According to r2SCAN, BaRh2B2 in I4/mmm has a formation energy of -0.58 eV per atom.
According to HSE06, the (101) face of FrAlGe in P4/nmm (7.9 Å thick film) has a density of states within about 0.2 eV of the Fermi level of 0.075 states/eV per atom.